| compound | case | method | remark | quadrupole coupling C_Q of ¹¹⁵In [MHz] | field-gradient asymmetry η |
|---|---|---|---|---|---|
| underdense amorphous InGaZnO4 of density 4.75 g/cm³ | In atom (bonded to 5 O; 3.89 Å from the defect) at an O vacancy holding two H (charge 0; as two H on metals; the missing O was bonded to 2 In and 1 Ga; nearest metals Ga at 1.7 Å, In at 2.0 Å, In at 2.4 Å, Ga at 3.3 Å and Zn at 3.8 Å) | r2SCAN | such values missed their lab check, which had only other elements; a learned potential made the glass | 227 | 0.54 |